{"formula": "hafnium(IV) nitride", "sg": "I-43d", "experiment": "Hf3N4 (cubic (c-Hf3N4), I-43d): density 13.06 g/cm³", "xc": "PBEsol", "a-axis length [angstrom]": 7.507, "density [g/cm³]": 9.288, "mean nearest-neighbour (NN) spacing [angstrom]": 2.042, "shortest bond length from N to its first coordination sphere [angstrom]": 2.042, "longest center-to-vertex distance in the N coordination polyhedron [angstrom]": 2.042}
{"formula": "CdMnAsCl", "sg": "R3m", "case": "+2% equibiaxial strain in (10-10)", "xc": "PBE", "remark": "not the ground state", "a-axis length [angstrom]": 4.203, "length of lattice vector c [angstrom]": 21.58, "density [g/cm³]": 4.104, "mean nearest-neighbour (NN) spacing [angstrom]": 2.548, "shortest bond length from Mn to its first coordination sphere [angstrom]": 2.510, "longest center-to-vertex distance in the Mn coordination polyhedron [angstrom]": 2.584}